DFT results

## periclase (MgO), Mn-for-Mg substitution (Mn(Mg)), charge 0, spin 5/2, about Oh symmetry, nucleus: Mg with 6 O at 2.06 to 2.11 Å, 4.22 Å from the atom with the most spin, mean of 6 alike
PBEsol on HSE06 geometries results
²⁵Mg quadrupolar coupling constant C_Q: -1.71 MHz
∫(ρ↑ − ρ↓) dV over the atom's Voronoi cell: 0.005 electrons